- tetragonal LaCrCl5F (I4mm): DFT (PBEsol) formation energy -1.93 eV atom⁻¹
- orthorhombic KGeNO (Pca21): r2SCAN+rVV10 volume per atom 15.0 Å3/atom
- monoclinic SrLa2SnO6 (P21/c), aluminum on the tin site, 1 in every 4 substituted: r2SCAN meta-GGA cell length a 9.170 Å, b lattice parameter 5.616 Å, unit-cell edge length c 5.969 Å, average distance from the dopant site to its 6 nearest neighbors 2.017 Å, relative change in mean atomic volume -1.933 %
- trigonal NiBiTe (P3m1), phosphorus on the bismuth site, 1 in every 9 substituted: r2SCAN meta-GGA cell length a 3.901 Å, unit-cell edge length c 5.474 Å, average distance from the dopant site to its 3 nearest neighbors 2.230 Å, relative change in mean atomic volume -0.975 %
- Sc5SiTe5 (P-1), Se substituting for Te (site 3 of 3), 1 in 15: DFT (PBEsol) electronic DOS in a window of about ±0.4 eV centered on the Fermi energy 0.294 states/eV per atom
- tetragonal TiIr8 (110) surface (I4/mmm), d_slab = 23.0 Å: DFT (PBEsol) E_surf 3.15 J m⁻²
- tetragonal La2Ni2Ga (100) surface (P4/mbm), d_slab = 3.6 Å: DFT (PBEsol) E_surf 1.13 J m⁻²
- A15 W, sodium on a lattice site (14-fold site), 1 in every 32 substituted: optB86b-vdW electronic DOS in a window of about ±0.4 eV centered on the Fermi energy 0.484 states/eV per atom
- tetragonal TaNbC2 (001) surface (I41/amd), d_slab = 8.9 Å: r2SCAN meta-GGA average nearest-neighbor distance 2.135 Å, film thickness (nucleus to nucleus) 6.842 Å, min. internuclear distance 2.022 Å
- trigonal Ca2CdO3 (10-10) surface (P-3m1), d_slab = 8.8 Å: DFT (PBEsol) E_surf 1.80 J m⁻²
- hexagonal Sc3Pd2Zn3 (10-10) surface (P-62m), d_slab = 11.9 Å: MACE-MPA-0 (machine-learned potential) E_surf 1.30 J m⁻²
- In3Se4, two-dimensional (2D) nanosheet: rev-vdW-DF2 work function φ 5.25 eV
- tetragonal Ba2Au4AgSi3 (P-4m2), neutral silver-on-gold antisite (site 2 of 3), 30 atoms per supercell, pure elements as reference: DFT (PBEsol) E_form 0.49 eV
- rhombohedral CdCN2 (R-3m), iridium on the cadmium site, 1 in every 8 substituted: DFT (PBEsol) (remark: doubtful) total spin moment ms of the cell 0.133 μB, maximum spin magnetic moment on a single atom 0.028 μB
- hexagonal CaAg6Ga4 (P-6m2), zinc on the gallium site (10-fold site), 25% Zn substitution: r2SCAN meta-GGA electronic DOS in a window of about ±0.4 eV centered on the Fermi energy 0.333 states/eV per atom
- tetragonal Ca2Pd9Bi (P4/mmm): r2SCAN meta-GGA electronic DOS in a window of about ±0.4 eV centered on the Fermi energy 0.597 states/eV per atom